First-principles data

Fe₆CoPd(104) surface (No. 123) / r2SCAN meta-GGA / work function: 4.75 eV
AcTe(100) surface (No. 225) / r2SCAN+rVV10 / work function: 2.60 eV
Cu₃AsS₄(110) surface (No. 215) / r2SCAN+rVV10 / work function: 5.31 eV
NiPd₄(130) surface (No. 87) / r2SCAN meta-GGA / work function: 4.62 eV
fluorite-type purple plague(111) surface / r2SCAN meta-GGA / work function: 4.51 eV
Zr₂AlN MAX phase(101̄1) surface / r2SCAN meta-GGA / work function: 3.86 eV
CsCu2Sb (P4212), (001) surface / r2SCAN+rVV10 / work function: 1.40 eV
Sr₄PtBO₃N(001) surface (No. 129) / r2SCAN+rVV10 / work function: 1.20 eV
B2 iron monosilicide(221) surface, nonmagnetic calculation / r2SCAN meta-GGA / work function: 4.68 eV
Ti₂GeSi₃(100) surface (No. 5) / r2SCAN meta-GGA / work function: 4.26 eV
Y2Ge3Cl (Cmcm), (010) surface / r2SCAN+rVV10 / work function: 3.07 eV
Co₃BeAl₂(112̄0) surface (No. 164), nonmagnetic calculation / r2SCAN meta-GGA / work function: 4.83 eV